First-principles data

1. protonolysis reaction Mo(CH<sub>2</sub>CHCH<sub>2</sub>)<sub>4</sub>(g) + HCOOH(g) → Mo(CH<sub>2</sub>CHCH<sub>2</sub>)<sub>3</sub>(HCOO)(g) + CH<sub>3</sub>CHCH<sub>2</sub>(g): PBE0-D3(BJ)//ωB97X-D3(BJ) (remark: the same calculation in ωB97M-V missed its lab check on transition metals' reaction enthalpies) heat of reaction ΔH at 298 K -78.7 kJ/mol
2. vapor-phase ligand metathesis of SiH<sub>2</sub>F<sub>2</sub> with BH<sub>3</sub> giving SiH<sub>3</sub>F and BH<sub>2</sub>F: PBE0-D3(BJ)//ωB97X-D3(BJ) (remark: not checked against measurements) heat of reaction ΔH at 298 K -3.9 kJ/mol
3. protonolysis reaction Mo(OH)<sub>3</sub>Cl(g) + H<sub>2</sub>O(g) → Mo(OH)<sub>4</sub>(g) + HCl(g): r2SCAN-D4//ωB97X-D3(BJ) (remark: the same calculation in ωB97M-V missed its lab check on transition metals' reaction enthalpies) heat of reaction ΔH at 298 K 72.0 kJ/mol
4. gas-phase ligand exchange MoO2(acac)2 + BH3 → MoH(O)2(acac) + BH2OC(CH3)(CHC(CH3)(O)), acac: acetylacetonate: PW6B95-D3(BJ)//ωB97X-D3(BJ) (remark: not checked against measurements) heat of reaction ΔH at 298 K -66.9 kJ/mol
5. protonolysis reaction SiCl<sub>3</sub>F(g) + HCl(g) → SiCl<sub>4</sub>(g) + HF(g): PW6B95-D3(BJ)//ωB97X-D3(BJ) heat of reaction ΔH at 298 K 51.3 kJ/mol
6. protonolysis reaction RhCl(PF3)2 + (CH3)2NNH2 → Rh(CH3N(CH3)NH)(PF3)2 + HCl in the gas phase: ωB97M-V//ωB97X-D3(BJ) (remark: this method missed its lab check on transition metals' reaction enthalpies) heat of reaction ΔH at 298 K -14.9 kJ/mol, molar Gibbs energy change on reaction at 100 °C and a pressure of 1 bar 0.4 kJ/mol, molar Gibbs energy change on reaction at 200 °C and a pressure of 1 bar 4.7 kJ/mol, molar Gibbs energy change on reaction at 300 °C and a pressure of 1 bar 8.9 kJ/mol, molar Gibbs energy change on reaction at 400 °C and a pressure of 1 bar 13.0 kJ/mol
7. vapor-phase ligand metathesis of ScH<sub>2</sub>Br with SiH<sub>4</sub> giving ScH<sub>3</sub> and SiH<sub>3</sub>Br: ωB97M-V//ωB97X-D3(BJ) (remark: not checked against measurements) heat of reaction ΔH at 298 K 144.1 kJ/mol, molar Gibbs energy change on reaction at 100 °C and a pressure of 1 bar 144.3 kJ/mol, molar Gibbs energy change on reaction at 200 °C and a pressure of 1 bar 144.3 kJ/mol, molar Gibbs energy change on reaction at 300 °C and a pressure of 1 bar 144.2 kJ/mol, molar Gibbs energy change on reaction at 400 °C and a pressure of 1 bar 144.1 kJ/mol
8. the gas-phase abstraction Mo((CH3)3CN)2(N(CH3)2)2 + H → Mo((CH3)3CN)2(CH3NCH2)(N(CH3)2) + H2: PW6B95-D3(BJ)//ωB97X-D3(BJ) (remark: the same calculation in ωB97M-V missed its lab check on transition metals' reaction enthalpies) heat of reaction ΔH at 298 K -71.5 kJ/mol
9. gas-phase silylation reaction Hf(N(CH<sub>3</sub>)<sub>2</sub>)4 + Si<sub>2</sub>H<sub>6</sub> → Hf(N(CH<sub>3</sub>)<sub>2</sub>)3(SiH<sub>3</sub>) + SiH<sub>3</sub>N(CH<sub>3</sub>)<sub>2</sub>: PW6B95-D3(BJ)//ωB97X-D3(BJ) (remark: not checked against measurements) heat of reaction ΔH at 298 K 31.8 kJ/mol
10. the gas-phase ligand exchange PtF6 + Ga(CH3)3 → Pt(CH3)F5 + Ga(CH3)2F: ωB97M-V//ωB97X-D3(BJ) (remark: not checked against measurements; a species has a lower, rearranged form; strong spin-orbit coupling is left out; a species is a high-lying triplet, not what would really form) heat of reaction ΔH at 298 K -244.2 kJ/mol, molar Gibbs energy change on reaction at 100 °C and a pressure of 1 bar -261.0 kJ/mol, molar Gibbs energy change on reaction at 200 °C and a pressure of 1 bar -265.4 kJ/mol, molar Gibbs energy change on reaction at 300 °C and a pressure of 1 bar -269.7 kJ/mol, molar Gibbs energy change on reaction at 400 °C and a pressure of 1 bar -274.0 kJ/mol
11. protonolysis reaction WO<sub>2</sub>Cl<sub>2</sub>(g) + HBr(g) → WO<sub>2</sub>BrCl(g) + HCl(g): ωB97M-V//ωB97X-D3(BJ) (remark: this method missed its lab check on transition metals' reaction enthalpies) heat of reaction ΔH at 298 K -1.3 kJ/mol, molar Gibbs energy change on reaction at 100 °C and a pressure of 1 bar -3.0 kJ/mol, molar Gibbs energy change on reaction at 200 °C and a pressure of 1 bar -3.4 kJ/mol, molar Gibbs energy change on reaction at 300 °C and a pressure of 1 bar -3.7 kJ/mol, molar Gibbs energy change on reaction at 400 °C and a pressure of 1 bar -4.1 kJ/mol
12. gas-phase silylation Rh(MeCp)(chd) + SiH4 → Rh(SiH3)(chd) + MeCpH, MeCpH: 1-methylcyclopentadiene, chd: 1,3-cyclohexadiene: r2SCAN-D4//ωB97X-D3(BJ) (remark: not checked against measurements) heat of reaction ΔH at 298 K 195.9 kJ/mol
13. gas-phase protolysis Ir(acac)(CO)<sub>2</sub> + HBr → IrBr(CO)<sub>2</sub> + Hacac, Hacac: acetylacetone (enol), acac: acetylacetonate: r2SCAN-D4//ωB97X-D3(BJ) (remark: the same calculation in ωB97M-V missed its lab check on transition metals' reaction enthalpies) heat of reaction ΔH at 298 K 68.8 kJ/mol
14. vapor-phase ligand metathesis of In(CH<sub>3</sub>)<sub>3</sub> with GeH<sub>4</sub> giving InH(CH<sub>3</sub>)<sub>2</sub> and GeH<sub>3</sub>CH<sub>3</sub>: r2SCAN-D4//ωB97X-D3(BJ) (remark: not checked against measurements) heat of reaction ΔH at 298 K -8.0 kJ/mol
15. the gas-phase ligand exchange Cu(P(CH3)3)(acac) + BH3 → CuH(P(CH3)3) + BH2OC(CH3)(CHC(CH3)(O)), acac: acetylacetonate: r2SCAN-D4//ωB97X-D3(BJ) (remark: not checked against measurements) heat of reaction ΔH at 298 K -49.9 kJ/mol
16. gas-phase metathesis CpNi(C₃H₅) + SiCl<sub>4</sub> → CpNiCl + SiCl<sub>3</sub>CH<sub>2</sub>CHCH<sub>2</sub>: PW6B95-D3(BJ)//ωB97X-D3(BJ) (remark: not checked against measurements) heat of reaction ΔH at 298 K -6.0 kJ/mol
17. gas-phase oxidative addition of SiH<sub>2</sub>Cl<sub>2</sub> at Ir(hfac)(CO) to form IrH(SiHCl<sub>2</sub>)(hfac)(CO), hfac: hexafluoroacetylacetonate: PW6B95-D3(BJ)//ωB97X-D3(BJ) (remark: the same calculation in ωB97M-V missed its lab check on transition metals' reaction enthalpies) heat of reaction ΔH at 298 K -260.8 kJ/mol
18. gas-phase oxidative addition WCp2 + Cl2 → WCp2Cl2: PW6B95-D3(BJ)//ωB97X-D3(BJ) (remark: the same calculation in ωB97M-V missed its lab check on transition metals' reaction enthalpies; strong spin-orbit coupling is left out) heat of reaction ΔH at 298 K -455.2 kJ/mol
19. gas-phase reaction of Ir(CH<sub>2</sub>CHCH<sub>2</sub>)(CO)<sub>3</sub> with N<sub>2</sub>H<sub>4</sub> giving the oxidative-addition product Ir(CH<sub>2</sub>CHCH<sub>2</sub>)(NH<sub>2</sub>)<sub>2</sub>(CO)<sub>3</sub>: r2SCAN-D4//ωB97X-D3(BJ) (remark: the same calculation in ωB97M-V missed its lab check on transition metals' reaction enthalpies) heat of reaction ΔH at 298 K -37.3 kJ/mol
20. gas-phase protolysis Sc(acac)3 + CH3OH → Sc(CH3O)(acac)2 + Hacac, Hacac: acetylacetone (enol), acac: acetylacetonate: r2SCAN-D4//ωB97X-D3(BJ) (remark: the same calculation in ωB97M-V missed its lab check on transition metals' reaction enthalpies) heat of reaction ΔH at 298 K 68.9 kJ/mol
21. abstraction MoBr<sub>4</sub>(g) + SiCl<sub>3</sub>(g) → MoBr<sub>3</sub>(g) + SiBrCl<sub>3</sub>(g): PW6B95-D3(BJ)//ωB97X-D3(BJ) (remark: the same calculation in ωB97M-V missed its lab check on transition metals' reaction enthalpies) heat of reaction ΔH at 298 K -90.9 kJ/mol
22. vapor-phase ligand metathesis of MoO(CH<sub>3</sub>)<sub>3</sub>Cl with Al(CH<sub>3</sub>)<sub>3</sub> giving MoO(CH<sub>3</sub>)<sub>4</sub> and Al(CH<sub>3</sub>)<sub>2</sub>Cl: PW6B95-D3(BJ)//ωB97X-D3(BJ) (remark: not checked against measurements) heat of reaction ΔH at 298 K 5.3 kJ/mol
23. gas-phase reaction of Rh(CH<sub>2</sub>CHCH<sub>2</sub>)(CO)<sub>2</sub> with CH<sub>3</sub>OH giving the oxidative-addition product RhH(CH<sub>2</sub>CHCH<sub>2</sub>)(CH<sub>3</sub>O)(CO)<sub>2</sub>: ωB97M-V//ωB97X-D3(BJ) (remark: this method missed its lab check on transition metals' reaction enthalpies; the path may end in a higher isomer of the product) heat of reaction ΔH at 298 K 84.0 kJ/mol, molar Gibbs energy change on reaction at 100 °C and a pressure of 1 bar 148.6 kJ/mol, molar Gibbs energy change on reaction at 200 °C and a pressure of 1 bar 166.1 kJ/mol, molar Gibbs energy change on reaction at 300 °C and a pressure of 1 bar 183.5 kJ/mol, molar Gibbs energy change on reaction at 400 °C and a pressure of 1 bar 200.8 kJ/mol
24. gas-phase protolysis Nb((CH3)3CN)(N(CH3)2)3 + N2H4 → Nb((CH3)3CN)(N(CH3)2)2(NH2NH) + HN(CH3)2: r2SCAN-D4//ωB97X-D3(BJ) (remark: the same calculation in ωB97M-V missed its lab check on transition metals' reaction enthalpies) heat of reaction ΔH at 298 K -22.6 kJ/mol
25. gas-phase abstraction Al(CH3CH(CH3)O)(CH3)2 + H → Al(CH3CH(CH3)O)(CH2)(CH3) + H2: ωB97M-V//ωB97X-D3(BJ) heat of reaction ΔH at 298 K -16.7 kJ/mol, molar Gibbs energy change on reaction at 100 °C and a pressure of 1 bar -21.8 kJ/mol, molar Gibbs energy change on reaction at 200 °C and a pressure of 1 bar -23.7 kJ/mol, molar Gibbs energy change on reaction at 300 °C and a pressure of 1 bar -25.8 kJ/mol, molar Gibbs energy change on reaction at 400 °C and a pressure of 1 bar -27.9 kJ/mol
26. gas-phase ligand metathesis of trimethyl(methylcyclopentadienyl)platinum with SiCl<sub>4</sub> giving chlorodimethyl(methylcyclopentadienyl)platinum and SiCl<sub>3</sub>CH<sub>3</sub>: PW6B95-D3(BJ)//ωB97X-D3(BJ) (remark: not checked against measurements) heat of reaction ΔH at 298 K -7.5 kJ/mol
27. gas-phase silylation reaction Nb(N(CH<sub>3</sub>)<sub>2</sub>)5 + Si<sub>2</sub>H<sub>6</sub> → Nb(N(CH<sub>3</sub>)<sub>2</sub>)4(SiH<sub>3</sub>) + SiH<sub>3</sub>N(CH<sub>3</sub>)<sub>2</sub>: PW6B95-D3(BJ)//ωB97X-D3(BJ) (remark: not checked against measurements) heat of reaction ΔH at 298 K 5.1 kJ/mol
28. homogeneous gas-phase silylation step ScBr<sub>3</sub> + Si<sub>2</sub>Cl<sub>6</sub> → Sc(SiCl<sub>3</sub>)Br<sub>2</sub> + SiBrCl<sub>3</sub>: PW6B95-D3(BJ)//ωB97X-D3(BJ) (remark: not checked against measurements; an atom bridges the metal and another atom in the product) heat of reaction ΔH at 298 K 60.4 kJ/mol
29. homogeneous gas reaction MoBr<sub>4</sub> + SiCl<sub>2</sub> → Mo(SiBrCl<sub>2</sub>)Br<sub>3</sub> (bond insertion): r2SCAN-D4//ωB97X-D3(BJ) (remark: the same calculation in ωB97M-V missed its lab check on transition metals' reaction enthalpies) heat of reaction ΔH at 298 K -153.4 kJ/mol
30. the gas-phase reaction NiBr2 + SiH4 → NiHBr + SiH3Br: CCSD(T)//PBE0-D3(BJ) (remark: not checked against measurements; the program warned about an electronic state) heat of reaction at 298 K (ΔH, negative if exothermic) 80.8 kJ/mol
31. the gas-phase oxidative addition IrH(PF3)3 + SiH4 → IrH2(SiH3)(PF3)3: r2SCAN-D4//ωB97X-D3(BJ) (remark: the same calculation in ωB97M-V missed its lab check on transition metals' reaction enthalpies) heat of reaction ΔH at 298 K -153.2 kJ/mol
32. gas-phase ligand exchange ScCp2Cl + AlCl3 → ScCpCl2 + AlCpCl2: PW6B95-D3(BJ)//ωB97X-D3(BJ) (remark: not checked against measurements) heat of reaction ΔH at 298 K 47.8 kJ/mol